SrLaCu2As2 (space group P-3m1, trigonal), Ta substitutional on Sr, on 1 of 4 sublattice sites by DFT-PBEsol -> near-Fermi-level density of states (DOS, window half-width ≈ 0.4 eV) 0.502 states/eV per atom
La2SbO2 (space group I4/mmm, tetragonal), (1 0 1)-oriented surface, 3.8 Å thick film by hybrid DFT (HSE06) (remark: doubtful: it includes the strain energy of another functional's geometry) -> E_surf 0.7 J m⁻²
Zr2IrZn (space group P2_1/m, monoclinic), (0 1 0)-oriented surface, 8.6 Å thick film by DFT (r2SCAN) -> ⟨d_NN⟩ 2.659 angstrom, vertical distance between the film's topmost and bottommost nuclei 6.893 angstrom, min. internuclear distance 2.587 angstrom
BaV2O6 (space group C2/m, monoclinic), (0 1 0)-oriented surface, 5.6 Å thick film by hybrid DFT (HSE06) (remark: doubtful: it includes the strain energy of another functional's geometry) -> E_surf 0.1 J m⁻²
Ru3Ga2Al (space group Cmmm, orthorhombic), (1 0 0)-oriented surface, 8.4 Å thick film by OFR2 (remark: doubtful: it includes the strain energy of another functional's geometry) -> E_surf 2.1 J m⁻²
ScCu3Ag2 (space group R3m, rhombohedral) by PET-MAD-S 1.6 (machine-learned potential) -> volume per atom 15 Å3/atom
Au2AgZn (space group R-3m, rhombohedral), (10-10)-oriented surface, 8.4 Å thick film by r2SCAN+SOC (remark: doubtful: the cells may differ in a second way, such as a distortion that only some of them made, so their differences needn't come from the stated change) -> WF 4.6 eV
rhombohedral BiFeO3 by DFT (r2SCAN) -> maximum local spin moment 3.956 μ_B [experiment: ordered moment 3.7 μB (perovskite, for Fe, neutron diffraction)]
YS2 (space group C2/m, monoclinic), (0 1 0)-oriented surface, 8.5 Å thick film by DFT-PBEsol -> E_surf 0.8 J m⁻²
orthorhombic perovskite NaCoF3, (0 0 1)-oriented surface, 10.7 Å thick film by HISS (remark: not the ground state; doubtful: it includes the strain energy of another functional's geometry) -> E_surf 0.6 J m⁻²
Cs2CaI4 (space group I4/mmm, tetragonal), Cl substitutional on I (2-fold site), on 1 of 20 sublattice sites by DFT (r2SCAN) -> substitution energy -0.7 eV
Rb2Li2ThO4 (space group C2/m, monoclinic) by DFT (LDA) -> average ε_∞ 3.474, direction-averaged n(0) 1.864